DFT results

Task: estimate the r2SCAN result for B2 CuSc.
Answer: formation energy from the elements -0.27 eV per atom